First-principles data

[PET-MAD-S 1.6 (machine-learned potential)] Al6PAs2Sb3 in Cm, #8: Debye temperature from elastic constants = 330.8 K
[GAM] Zn2CsI5 in C2, #5: Debye temperature from elastic constants = 84.58 K
[HSE] Lu3In5 in Cmmm: Debye temperature from elastic constants = 206.6 K
[r²SCAN] Ga4As3Sb in P-4m2: Debye temperature from elastic constants = 322.3 K
[GGA-PBEsol] FrLi3S2 in P-3m1: Debye temperature from elastic constants = 130.4 K
[r²SCAN] Tl2PdF6 in P-3m1, #164: Debye temperature from elastic constants = 174.8 K
[BEEF-vdW] PtTbAs in F-43m, #216: Debye temperature from elastic constants = 176.5 K
[GGA-PBEsol] Ga2Ru3B2 in Cmmm, #65, on the lattice of Ru3Al2B2: Debye temperature from elastic constants = 408.9 K
[GGA-PBEsol] ZnSiSbP in I2_12_12_1, #24, on the lattice of ZnSiSbAs: Debye temperature from elastic constants = 336.8 K
[GGA-PBEsol] Ga5Ru2Ba in Immm, #71: Debye temperature from elastic constants = 244.3 K
[r²SCAN] Y3Ba7O2 in Cmmm, #65, on the lattice of Ba7In3O2: Debye temperature from elastic constants = 149.1 K
[r²SCAN] PtCs2As2 in Cmcm, #63: Debye temperature from elastic constants = 124.2 K
[GGA-PBEsol] GaAu2Sb2 in Cmc2_1, #36: Debye temperature from elastic constants = 161.5 K
[HISS] Mn2WMgB4 in Pmmm, #47: Debye temperature from elastic constants = 751.9 K
[GGA-PBEsol] RbAlAsH in P63mc: Debye temperature from elastic constants = 302.9 K
[PET-MAD-S 1.6 (machine-learned potential)] PbInSb in Cm, #8: Debye temperature from elastic constants = 141.2 K
[GGA-PBEsol] CdUBa2O6 in Fm-3m, #225: Debye temperature from elastic constants = 329.9 K
[GGA-PBEsol] GaAl3P3As in R3m, on the lattice of GaAl3P3Sb: Debye temperature from elastic constants = 451.1 K
[HSE] SnNa2MgS4 in I-4, #82, on the lattice of MgNa2SnSe4 (remark: doubtful: it relaxed to a cell whose proportions differ from the given one's by over 8%): Debye temperature from elastic constants = 245.3 K
[r²SCAN] CuAg7 in Fmmm, #69: Debye temperature from elastic constants = 220.7 K
[HSE] InTlK2Sb2 in Cm, #8: Debye temperature from elastic constants = 132.7 K
[GGA-PBEsol] K3CsS2 in P-4m2, #115, on the lattice of CsRb3S2: Debye temperature from elastic constants = 157.8 K
[GGA-PBEsol] PbPt10Ge in Pmmm, #47, on the lattice of Pt10SnPb: Debye temperature from elastic constants = 193.3 K
[GGA-PBEsol] PtNi3Nb8 in C2/m, #12: Debye temperature from elastic constants = 356.3 K
[GGA-PBEsol] ZnAg2Ba2O2S2 in I4/mmm, #139: Debye temperature from elastic constants = 309.2 K
[HSEsol] MgLiBN2 in I-4m2, #119: Debye temperature from elastic constants = 546.9 K
[GGA-PBEsol] SnCaSeO6 in P312, #149: Debye temperature from elastic constants = 471.7 K
[PET-MAD-S 1.6 (machine-learned potential)] Rh3W in I4/mmm, #139: Debye temperature from elastic constants = 414.1 K
[GGA-PBEsol] AgLaCa in I4mm, #107, on the lattice of CaLaZn: Debye temperature from elastic constants = 194.5 K
[optPBE-vdW] La2Cs2TeSe3 in P3m1, #156: Debye temperature from elastic constants = 180.6 K
[HSE12s] Ni2PtTa in P4/mmm, #123: Debye temperature from elastic constants = 345.5 K
[r²SCAN] AuAgRh8 in P2/m, #10: Debye temperature from elastic constants = 391.0 K